Relaxed structures from a DFT study of these cases:
- Si on Ga's site with added H near the interface of amorphous SiO2 on β-Ga2O3(-201)
- Si on Ga's site near the interface of amorphous SiO2 on β-Ga2O3(-201)

They can include metastable forms and reference structures, such as a clean host or a free molecule. Learned potentials proposed many of the starting structures, and made any amorphous part.

A periodic cell (Ga59HO156Si34, charge +2), relaxed in r2SCAN:
250
Lattice="10.5862 0 0 0.3246 10.5813 0 0 0 27.0751" pbc="T T T"
Ga 4.099 6.831 0.299
Ga 8 0.599 0.371
Ga 10.272 2.893 0.631
Ga 1.764 4.766 0.69
O 9.786 1.113 0.853
O 3.515 5.17 0.878
O 5.821 7.171 0.913
O 8.057 9.4 0.907
O 8.976 6.53 1.057
O 2.073 0.342 1.232
O 1.424 3.041 1.157
Ga 6.381 8.839 1.294
O 10.764 8.889 1.274
O 6.962 1.634 1.444
O 3.042 7.997 1.399
O 4.123 2.388 1.501
O 6.304 4.48 1.485
O 5.147 10.113 1.534
O 9.093 3.843 1.614
O 0.852 5.961 1.73
Ga 4.562 4.097 2.229
Ga 0.155 0.088 2.277
Ga 5.326 1.216 2.342
Ga 7.453 3.238 2.317
Ga 6.59 6.113 2.341
Ga 9.04 8.463 2.273
Ga 2.479 2.1 2.421
Ga 1.481 7.55 2.427
Ga 3.525 9.614 2.402
Ga 9.706 5.455 2.534
O 7.201 8.002 2.984
O 0.794 1.518 3.35
O 1.708 9.316 3.338
O 9.532 10.056 3.284
O 2.993 3.674 3.446
O 5.09 5.682 3.419
O 10.045 7.287 3.425
O 3.491 0.744 3.471
O 5.794 2.878 3.48
O 7.968 5.32 3.468
O 6.355 0.12 3.68
O 8.518 2.297 3.722
O 4.519 8.561 3.706
O 10.706 4.397 3.793
O 2.303 6.559 3.836
Ga 8.036 0.604 4.176
Ga 10.232 2.685 4.209
Ga 1.845 4.826 4.237
Ga 6.191 9.048 4.245
Ga 4.041 6.884 4.256
Ga 1.546 9.418 5.212
Ga 3.421 0.933 5.301
Ga 5.612 3.065 5.274
Ga 7.799 5.204 5.294
Ga 9.949 7.306 5.277
O 5.088 1.411 5.923
O 7.273 3.568 5.947
O 9.468 5.655 5.949
O 1.019 7.785 5.904
O 3.203 9.85 5.882
O 0.067 0.022 6.05
O 6.601 6.391 6.047
O 8.744 8.507 5.997
O 7.891 0.703 6.083
O 2.27 2.131 6.114
O 10.099 2.807 6.111
O 4.469 4.233 6.134
O 1.697 4.915 6.131
O 3.866 7.026 6.124
O 6.021 9.151 6.091
Ga 9.403 10.024 7.03
Ga 6.105 0.351 7.132
Ga 0.709 1.548 7.087
Ga 8.317 2.444 7.091
Ga 2.909 3.652 7.116
Ga 10.523 4.536 7.124
Ga 5.075 5.783 7.082
Ga 2.092 6.668 7.073
Ga 7.224 7.917 7.058
Ga 4.237 8.8 7.101
O 9.503 1.202 8.12
O 3.306 5.418 8.141
O 5.469 7.539 8.11
O 2.703 8.186 8.141
O 7.614 9.644 8.104
O 4.868 10.333 8.146
O 6.787 1.872 8.21
O 1.115 3.309 8.19
O 8.957 3.937 8.232
O 0.567 6.064 8.191
O 8.251 6.828 8.286
O 10.384 8.947 8.309
O 1.694 0.497 8.367
O 3.917 2.624 8.433
O 6.049 4.805 8.469
Ga 9.937 7.255 8.835
Ga 1.509 9.384 8.832
Ga 7.788 5.17 8.896
Ga 3.389 0.935 8.974
Ga 5.611 3.076 8.958
Ga 9.35 1.327 9.946
Ga 3.027 5.516 9.929
Ga 5.32 7.718 9.909
Ga 7.466 9.752 9.945
Ga 0.964 3.39 10.046
O 7.088 7.954 10.459
O 9.143 10.242 10.474
O 0.403 1.762 10.642
O 2.635 3.884 10.655
O 4.669 6.101 10.716
O 1.972 6.783 10.746
O 9.67 7.225 10.732
O 4.219 8.902 10.697
O 1.286 9.399 10.688
O 5.99 0.284 10.804
O 3.154 1.129 10.809
O 5.699 3.273 10.837
O 7.735 5.357 10.822
O 10.375 4.555 10.966
O 8.318 2.296 11.287
H 4.287 6.536 11.606
Si 8.009 7.009 11.609
Ga 10.201 9.159 11.63
Ga 0.497 6.156 11.72
Ga 2.658 8.396 11.687
Ga 1.488 0.695 11.923
Ga 6.455 1.771 11.895
Ga 4.657 10.454 11.945
Ga 3.556 2.81 12.044
Ga 8.806 4.101 11.974
Ga 5.856 4.832 11.95
O 8.534 8.523 12.384
O 6.48 6.573 12.517
O 10.375 0.13 12.675
O 2.935 9.968 12.691
O 4.808 1.594 12.754
O 3.766 7.163 12.814
O 0.677 7.859 12.819
O 4.241 4.436 12.888
O 8.898 6.066 12.891
Ga 9.157 1.399 13.021
O 1.953 2.29 12.959
O 1.466 5.147 13.017
O 7.021 3.784 13.187
O 5.696 9.39 13.179
O 7.5 0.711 13.306
O 9.71 3.112 13.368
Ga 7.474 9.508 13.536
Ga 3.115 5.69 13.708
Ga 5.439 7.662 13.709
Ga 0.879 3.535 13.768
Si 8.43 6.617 14.449
Si 0.596 7.899 14.466
O 7.384 7.874 14.553
Si 7.015 3.897 14.868
O 0.906 9.389 14.939
O 1.716 6.849 15.006
O 9.811 7.239 15.034
O 7.842 5.284 15.17
O 4.753 7.257 15.323
O 7.666 2.541 15.469
O 5.525 4.017 15.516
O 0.748 4.216 15.457
O 9.276 0.419 15.55
O 3.158 5.157 15.677
Si 1.516 5.512 15.978
Si 0.5 10.463 16.086
O 1.152 1.171 16.259
Si 8.107 1.257 16.366
O 3.248 2.783 16.391
Si 4.198 4.079 16.437
Si 4.812 8.028 16.725
O 6.867 0.319 16.824
O 3.864 9.363 16.809
O 6.346 8.47 17.077
Si 2.122 2.017 17.284
O 0.936 6.019 17.354
O 0.495 9.577 17.419
O 8.901 1.726 17.673
O 4.216 7.099 17.923
O 4.479 4.547 17.956
Si 6.743 9.771 17.957
O 8.067 4.145 18.139
O 3.019 1.058 18.19
O 1.301 2.979 18.297
Si 3.793 10.108 18.269
O 9.117 6.429 18.667
Si 8.429 2.732 18.838
Si 4.852 5.911 18.811
O 6.452 6.139 18.776
Si 10.735 6.3 18.76
O 5.356 10.116 18.774
Si 0.972 9.234 18.939
O 7.988 9.51 18.966
Si 7.876 5.464 19.074
O 2.567 9.448 19.121
O 0.714 7.689 19.299
O 7.056 2.19 19.511
Si 0.614 3.458 19.71
O 0.535 5.072 19.709
O 9.705 2.843 19.816
O 10.522 10.131 19.813
Si 8.975 9.797 20.243
O 4.275 5.936 20.314
O 7.879 4.967 20.607
Si 6.9 1.561 21.015
O 1.4 3.059 21.035
O 8.05 0.443 21.076
O 5.438 0.909 21.224
O 9.087 8.559 21.282
O 3.279 10.302 21.713
Si 4.364 5.608 21.928
O 7.297 2.739 22.04
Si 7.274 4.357 21.994
O 5.711 4.738 22.123
Si 4.113 0.823 22.154
O 3.519 2.304 22.213
Si 2.313 3.348 22.34
O 3.003 4.81 22.317
O 0.86 8.808 22.526
Si 9.799 8.669 22.748
Si 2.141 9.792 22.819
O 4.494 6.885 22.921
O 8.242 4.93 23.142
O 1.171 0.596 23.316
O 9.251 10.019 23.481
O 9.29 7.359 23.557
O 4.579 0.478 23.662
O 1.427 3.116 23.706
O 3.048 9.199 24.016
Si 8.247 6.226 24.112
O 6.709 6.635 24.257
Si 0.893 1.742 24.393
Si 5.196 7.171 24.389
Si 4.391 9.895 24.642
O 9.899 1.613 24.746
O 5.495 8.746 24.706
Si 8.978 0.247 24.879
O 8.716 5.798 25.586
O 4.255 6.637 25.581
O 7.66 0.718 25.663
O 1.631 1.456 25.831
O 9.917 9.699 25.9
O 4.063 10.511 26.11
O 0.237 7.227 26.32
O 1.798 9.387 26.343
Si 2.243 0.192 26.662
O 10.707 4.631 26.722
Si 9.778 6.04 26.749
Si 0.365 8.784 26.687

A periodic cell (Ga59HO156Si34, charge +2), relaxed in r2SCAN:
250
Lattice="10.5862 0 0 0.3246 10.5813 0 0 0 27.0751" pbc="T T T"
Ga 4.102 6.83 0.295
Ga 8.005 0.593 0.367
Ga 10.275 2.886 0.622
Ga 1.767 4.761 0.681
O 9.79 1.106 0.852
O 3.517 5.167 0.867
O 5.825 7.168 0.907
O 8.062 9.395 0.904
O 1.426 3.035 1.148
O 8.983 6.532 1.057
O 2.077 0.336 1.232
Ga 6.386 8.835 1.288
O 10.772 8.883 1.274
O 6.963 1.631 1.433
O 3.045 7.992 1.398
O 4.124 2.383 1.493
O 6.303 4.475 1.475
O 5.151 10.108 1.533
O 9.094 3.84 1.598
O 0.855 5.955 1.723
Ga 4.562 4.093 2.219
Ga 0.157 0.082 2.277
Ga 5.33 1.213 2.334
Ga 7.456 3.235 2.306
Ga 6.59 6.108 2.333
Ga 9.043 8.454 2.271
Ga 2.481 2.095 2.414
Ga 1.481 7.547 2.422
Ga 3.527 9.611 2.4
Ga 9.709 5.448 2.526
O 7.203 7.997 2.98
O 0.799 1.511 3.345
O 1.712 9.312 3.34
O 9.535 10.048 3.282
O 2.992 3.672 3.434
O 7.971 5.308 3.45
O 5.086 5.68 3.404
O 10.05 7.282 3.426
O 3.495 0.742 3.47
O 5.796 2.872 3.47
O 6.357 0.119 3.674
O 8.524 2.288 3.705
O 4.517 8.559 3.704
O 10.706 4.39 3.785
O 2.298 6.555 3.831
Ga 8.039 0.598 4.17
Ga 10.235 2.678 4.201
Ga 1.845 4.821 4.229
Ga 4.037 6.881 4.244
Ga 6.191 9.047 4.235
Ga 1.554 9.412 5.214
Ga 3.424 0.933 5.298
Ga 5.618 3.055 5.264
Ga 7.807 5.195 5.275
Ga 9.965 7.302 5.278
O 5.091 1.407 5.928
O 7.286 3.554 5.923
O 9.47 5.651 5.94
O 1.031 7.782 5.919
O 3.209 9.851 5.888
O 6.609 6.399 5.992
O 8.763 8.509 6.001
O 0.078 0.017 6.054
O 7.896 0.697 6.077
O 2.278 2.13 6.116
O 10.102 2.797 6.1
O 4.462 4.228 6.101
O 1.692 4.911 6.121
O 3.861 7.025 6.112
O 6.025 9.159 6.082
Ga 5.085 5.77 7.03
Ga 7.234 7.912 7.029
Ga 9.411 10.029 7.034
Ga 6.111 0.345 7.129
Ga 0.716 1.548 7.085
Ga 8.321 2.437 7.081
Ga 2.91 3.662 7.113
Ga 10.531 4.532 7.107
Ga 2.104 6.658 7.091
Ga 4.245 8.8 7.099
O 5.49 7.519 8.044
O 9.504 1.192 8.114
O 3.292 5.41 8.132
O 7.602 9.641 8.108
O 6.796 1.859 8.215
O 1.114 3.303 8.177
O 8.982 3.919 8.226
O 0.56 6.063 8.186
O 2.73 8.187 8.166
O 4.874 10.323 8.17
O 8.252 6.826 8.271
O 10.392 8.955 8.32
O 1.706 0.5 8.374
O 3.927 2.638 8.427
O 6.115 4.765 8.352
Ga 9.935 7.26 8.823
Ga 1.52 9.384 8.831
Ga 5.625 3.088 8.948
Ga 7.818 5.156 8.877
Ga 3.401 0.955 8.964
Ga 5.416 7.409 9.833
Ga 9.318 1.317 9.939
Ga 7.391 9.765 9.946
Ga 0.927 3.396 10.026
Ga 3.093 5.496 9.963
O 7.09 7.943 10.441
O 4.8 5.86 10.511
O 9.092 10.236 10.463
O 0.386 1.75 10.61
O 2.593 3.869 10.653
O 9.689 7.238 10.727
O 1.315 9.386 10.696
O 3.167 1.127 10.813
O 5.703 3.265 10.819
O 7.742 5.38 10.798
O 1.999 6.752 10.772
O 4.361 8.651 10.775
O 5.94 0.293 10.873
O 10.339 4.542 10.963
O 8.306 2.291 11.285
Si 7.993 7.002 11.603
H 4.923 8.573 11.575
Ga 10.18 9.146 11.591
Ga 0.487 6.133 11.694
Ga 2.607 8.315 11.79
Ga 1.452 0.685 11.873
Ga 6.452 1.839 11.899
Ga 5.741 4.908 11.874
Ga 8.755 4.102 11.98
Ga 4.302 0.068 12.084
Ga 3.495 2.869 12.058
O 8.516 8.518 12.369
O 6.441 6.599 12.5
O 10.35 0.118 12.643
O 2.95 9.979 12.642
O 4.8 1.712 12.819
O 0.683 7.871 12.816
O 4.191 4.46 12.886
O 8.867 6.076 12.885
Ga 9.136 1.379 13.043
O 1.914 2.275 12.951
O 1.415 5.142 13.024
O 3.667 7.274 13.011
O 5.644 9.349 13.102
O 6.988 3.804 13.152
O 7.463 0.709 13.311
O 9.676 3.1 13.368
Ga 7.432 9.505 13.487
Ga 3.067 5.709 13.681
Ga 0.842 3.525 13.775
Ga 5.397 7.625 13.769
Si 8.389 6.643 14.433
Si 0.565 7.922 14.468
O 7.335 7.9 14.533
Si 6.983 3.918 14.834
O 0.893 9.415 14.929
O 1.643 6.857 15.034
O 9.754 7.299 15.012
O 7.807 5.307 15.148
O 4.819 7.211 15.416
O 9.278 0.468 15.524
O 7.638 2.567 15.451
O 5.495 4.04 15.486
O 0.718 4.206 15.462
O 3.121 5.179 15.66
Si 1.479 5.51 15.979
Si 0.492 10.492 16.077
O 1.153 1.192 16.257
Si 8.1 1.292 16.351
O 3.237 2.812 16.383
Si 4.177 4.117 16.417
O 6.874 0.342 16.823
Si 4.844 8.038 16.778
O 3.9 9.381 16.808
O 6.377 8.487 17.121
Si 2.12 2.043 17.282
O 0.906 5.994 17.366
O 0.477 9.607 17.411
O 8.902 1.761 17.652
O 4.465 4.589 17.933
O 4.221 7.152 17.994
Si 6.759 9.808 17.974
O 3.029 1.084 18.177
O 8.062 4.161 18.153
O 1.303 2.998 18.304
Si 3.806 10.136 18.263
O 9.11 6.446 18.695
Si 8.432 2.745 18.838
Si 4.846 5.924 18.829
O 6.446 6.146 18.796
Si 10.728 6.311 18.773
O 5.365 10.156 18.78
Si 0.975 9.255 18.925
O 8.004 9.554 18.98
Si 7.871 5.476 19.093
O 2.569 9.477 19.099
O 0.72 7.708 19.277
O 7.07 2.183 19.517
Si 0.615 3.474 19.717
O 0.53 5.09 19.732
O 9.708 2.852 19.814
O 10.539 10.149 19.818
O 4.271 5.91 20.332
Si 8.995 9.817 20.256
O 7.874 4.973 20.624
Si 6.915 1.562 21.025
O 1.397 3.071 21.044
O 8.074 0.456 21.102
O 5.456 0.903 21.236
O 9.106 8.566 21.279
O 3.293 10.297 21.714
Si 4.366 5.603 21.947
Si 7.275 4.359 22.01
O 7.301 2.742 22.05
Si 4.122 0.825 22.154
O 3.523 2.306 22.193
O 5.713 4.736 22.152
Si 2.318 3.347 22.345
O 3.006 4.809 22.345
O 0.877 8.8 22.525
Si 9.816 8.663 22.747
Si 2.153 9.788 22.818
O 4.499 6.892 22.922
O 8.25 4.925 23.155
O 1.176 0.591 23.311
O 9.268 10.011 23.484
O 9.305 7.352 23.552
O 4.574 0.495 23.67
O 1.438 3.108 23.712
O 3.058 9.202 24.02
Si 8.256 6.229 24.113
O 6.72 6.646 24.25
Si 0.901 1.733 24.394
Si 5.207 7.181 24.386
Si 4.4 9.902 24.643
O 9.909 1.607 24.749
O 5.509 8.757 24.698
Si 8.987 0.241 24.88
O 8.717 5.807 25.591
O 4.266 6.648 25.578
O 7.667 0.71 25.659
O 1.641 1.446 25.83
O 9.925 9.695 25.904
O 4.074 10.505 26.116
O 0.247 7.222 26.318
O 1.808 9.38 26.344
Si 2.252 0.185 26.663
O 10.711 4.629 26.714
Si 9.785 6.039 26.749
Si 0.374 8.779 26.687

A periodic cell (Ga59HO156Si34, charge +2), relaxed in r2SCAN:
250
Lattice="10.5862 0 0 0.3246 10.5813 0 0 0 27.0751" pbc="T T T"
Ga 4.105 6.837 0.303
Ga 8.003 0.604 0.373
Ga 10.276 2.899 0.634
Ga 1.769 4.771 0.693
O 9.789 1.118 0.853
O 3.52 5.175 0.879
O 5.826 7.177 0.916
O 8.061 9.405 0.908
O 8.983 6.539 1.059
O 2.076 0.348 1.234
O 1.427 3.046 1.158
Ga 6.386 8.844 1.299
O 10.77 8.896 1.274
O 6.964 1.64 1.444
O 3.046 8.003 1.399
O 4.126 2.393 1.503
O 6.306 4.486 1.487
O 5.15 10.118 1.535
O 9.095 3.851 1.613
O 0.857 5.967 1.73
Ga 4.565 4.102 2.233
Ga 0.159 0.092 2.277
Ga 5.329 1.221 2.344
Ga 7.456 3.245 2.317
Ga 6.592 6.119 2.345
Ga 9.046 8.466 2.274
Ga 2.482 2.105 2.424
Ga 1.488 7.554 2.43
Ga 3.53 9.618 2.406
Ga 9.71 5.462 2.536
O 7.206 8.008 2.987
O 0.797 1.523 3.349
O 1.714 9.32 3.34
O 9.536 10.062 3.282
O 2.995 3.68 3.446
O 5.093 5.687 3.422
O 10.051 7.293 3.428
O 3.494 0.748 3.474
O 5.797 2.882 3.48
O 7.972 5.326 3.469
O 6.357 0.123 3.679
O 8.523 2.302 3.716
O 4.524 8.563 3.708
O 10.711 4.404 3.793
O 2.31 6.564 3.839
Ga 8.039 0.61 4.17
Ga 10.236 2.692 4.205
Ga 1.85 4.832 4.242
Ga 6.196 9.052 4.249
Ga 4.047 6.888 4.266
Ga 1.557 9.416 5.214
Ga 3.426 0.936 5.305
Ga 5.614 3.073 5.275
Ga 7.8 5.212 5.295
Ga 9.955 7.311 5.281
O 5.093 1.417 5.924
O 7.28 3.57 5.94
O 1.025 7.787 5.912
O 3.211 9.853 5.891
O 0.076 0.022 6.049
O 9.47 5.66 5.95
O 6.601 6.399 6.044
O 8.742 8.509 5.993
O 7.895 0.708 6.077
O 2.277 2.141 6.111
O 10.104 2.813 6.107
O 4.47 4.242 6.131
O 1.7 4.923 6.135
O 3.869 7.033 6.133
O 6.023 9.159 6.095
Ga 9.401 10.029 7.016
Ga 6.107 0.354 7.13
Ga 0.714 1.559 7.076
Ga 8.322 2.449 7.086
Ga 2.914 3.663 7.121
Ga 10.529 4.544 7.125
Ga 5.077 5.788 7.09
Ga 2.099 6.669 7.09
Ga 7.221 7.92 7.063
Ga 4.247 8.802 7.118
O 9.511 1.206 8.11
O 5.479 7.543 8.121
O 2.703 8.197 8.147
O 7.617 9.649 8.103
O 6.798 1.866 8.21
O 1.122 3.318 8.189
O 8.97 3.936 8.235
O 3.308 5.42 8.15
O 0.566 6.073 8.194
O 4.872 10.343 8.151
O 8.253 6.832 8.288
O 10.372 8.956 8.3
O 1.696 0.516 8.362
O 3.923 2.631 8.435
O 6.077 4.783 8.433
Ga 9.937 7.263 8.831
Ga 1.498 9.404 8.789
Ga 7.799 5.17 8.89
Ga 3.392 0.944 8.974
Ga 5.621 3.072 8.953
Ga 9.361 1.336 9.931
Ga 5.346 7.636 9.943
Ga 7.462 9.756 9.941
Ga 0.979 3.407 10.043
Ga 3.131 5.503 9.967
O 7.114 7.96 10.47
O 9.14 10.258 10.476
O 0.409 1.777 10.644
O 1.277 9.408 10.65
O 2.65 3.878 10.669
O 4.762 6.028 10.677
O 9.695 7.24 10.733
O 4.263 8.867 10.72
O 6 0.281 10.829
O 3.161 1.116 10.812
O 5.703 3.262 10.832
O 7.749 5.372 10.82
O 2.035 6.774 10.773
O 10.392 4.569 10.971
O 8.332 2.308 11.276
Si 8.032 7.019 11.611
Ga 2.643 8.432 11.604
Ga 10.208 9.166 11.616
Ga 0.532 6.16 11.715
Ga 1.502 0.708 11.922
Ga 6.456 1.792 11.901
Ga 5.829 4.879 11.882
Ga 3.567 2.807 12.05
Ga 8.806 4.121 11.972
H 4.175 6.715 12.023
Ga 4.679 10.438 11.952
O 8.561 8.53 12.399
O 6.514 6.588 12.54
O 10.391 0.133 12.667
O 2.938 9.948 12.672
O 4.81 1.587 12.763
O 0.703 7.864 12.811
O 4.255 4.434 12.903
O 8.925 6.071 12.888
O 3.812 7.15 12.857
Ga 9.174 1.419 12.962
O 1.963 2.288 12.972
O 1.486 5.147 13.027
O 7.019 3.793 13.167
O 5.722 9.393 13.22
O 7.523 0.737 13.303
O 9.716 3.124 13.363
Ga 7.508 9.54 13.528
Ga 0.881 3.537 13.768
Ga 3.128 5.641 13.759
Ga 5.566 7.664 13.791
Si 8.465 6.609 14.447
Si 0.626 7.9 14.457
O 7.433 7.885 14.575
Si 7.02 3.896 14.847
O 0.918 9.39 14.941
O 1.753 6.85 15.002
O 9.85 7.22 15.03
O 7.853 5.282 15.158
O 4.75 7.261 15.336
O 7.669 2.543 15.462
O 5.534 4.023 15.517
O 0.758 4.226 15.46
O 9.276 0.402 15.567
O 3.169 5.153 15.704
Si 1.521 5.521 15.988
Si 0.505 10.46 16.091
O 1.153 1.173 16.262
Si 8.11 1.261 16.363
O 3.263 2.774 16.399
Si 4.216 4.067 16.452
Si 4.807 8.03 16.744
O 6.866 0.327 16.826
O 3.856 9.361 16.826
O 6.341 8.476 17.083
Si 2.125 2.018 17.287
O 0.936 6.042 17.355
O 0.517 9.573 17.423
O 8.901 1.738 17.669
O 4.214 7.091 17.932
O 4.497 4.538 17.969
Si 6.745 9.78 17.96
O 8.073 4.157 18.143
O 3.012 1.058 18.203
O 1.308 2.99 18.294
Si 3.793 10.111 18.285
O 9.12 6.441 18.673
Si 8.432 2.741 18.837
Si 4.86 5.908 18.822
O 6.457 6.149 18.781
Si 10.737 6.311 18.766
O 5.358 10.123 18.78
Si 0.979 9.238 18.949
O 7.99 9.517 18.967
Si 7.88 5.473 19.081
O 2.574 9.448 19.142
O 0.717 7.695 19.313
O 7.061 2.199 19.512
Si 0.619 3.463 19.709
O 0.539 5.078 19.706
O 9.711 2.848 19.813
O 10.524 10.14 19.811
Si 8.978 9.804 20.245
O 4.282 5.935 20.323
O 7.882 4.976 20.613
Si 6.905 1.569 21.017
O 1.405 3.069 21.035
O 8.052 0.45 21.076
O 5.442 0.919 21.225
O 9.093 8.566 21.282
O 3.285 10.311 21.716
Si 4.37 5.612 21.939
O 7.305 2.745 22.043
Si 7.279 4.364 22.001
O 5.716 4.741 22.135
Si 4.118 0.832 22.158
O 3.522 2.313 22.215
Si 2.316 3.356 22.343
O 3.006 4.817 22.325
O 0.868 8.815 22.525
Si 9.806 8.675 22.748
Si 2.147 9.799 22.821
O 4.5 6.892 22.925
O 8.249 4.936 23.147
O 1.175 0.603 23.318
O 9.257 10.025 23.481
O 9.299 7.364 23.557
O 4.584 0.488 23.665
O 1.428 3.123 23.707
O 3.055 9.207 24.018
Si 8.255 6.234 24.115
O 6.717 6.645 24.257
Si 0.896 1.748 24.396
Si 5.204 7.18 24.394
Si 4.397 9.904 24.645
O 9.903 1.618 24.747
O 5.502 8.755 24.708
Si 8.982 0.251 24.881
O 8.723 5.807 25.589
O 4.264 6.645 25.584
O 7.664 0.721 25.664
O 1.636 1.463 25.833
O 9.922 9.702 25.899
O 4.068 10.52 26.112
O 0.245 7.232 26.321
O 1.804 9.395 26.343
Si 2.248 0.2 26.665
O 10.713 4.637 26.723
Si 0.372 8.79 26.689
Si 9.785 6.047 26.753
